DFT results

r2SCAN gives Y2IrPtAl4 (space group Amm2) a reflectance at 450 nm of 46 %, a reflectance at 550 nm of 53 %, a reflectance at 633 nm of 57 % and a reflectance at 650 nm of 58 %. r2SCAN gives Ca2Pt4ZnSb3 (space group P-4m2) a reflectance at 450 nm of 42 %, a reflectance at 550 nm of 48 %, a reflectance at 633 nm of 52 % and a reflectance at 650 nm of 53 %. r2SCAN gives La3NiIn11 (space group P4/mmm) a reflectance at 450 nm of 66 %, a reflectance at 550 nm of 70 %, a reflectance at 633 nm of 70 % and a reflectance at 650 nm of 70 %. r2SCAN+rVV10 predicts that RbPbBi (space group Imm2) has a reflectance at 450 nm of 68 %, a reflectance at 550 nm of 72 %, a reflectance at 633 nm of 74 % and a reflectance at 650 nm of 74 %. r2SCAN+rVV10 predicts that Y8GaTe4S3 (space group R-3m) has a reflectance at 450 nm of 30 %, a reflectance at 550 nm of 30 %, a reflectance at 633 nm of 40 % and a reflectance at 650 nm of 43 %. r2SCAN predicts that HfRhSn (space group P-62c) has a reflectance at 450 nm of 50 %, a reflectance at 550 nm of 51 %, a reflectance at 633 nm of 51 % and a reflectance at 650 nm of 51 %. r2SCAN predicts that GaAlO2 (space group R-3m) has a reflectance at 450 nm of 47 %, a reflectance at 550 nm of 45 %, a reflectance at 633 nm of 36 % and a reflectance at 650 nm of 35 %. r2SCAN predicts that SrNiIrZn (space group R3m) has a reflectance at 450 nm of 42 %, a reflectance at 550 nm of 45 %, a reflectance at 633 nm of 49 % and a reflectance at 650 nm of 49 %.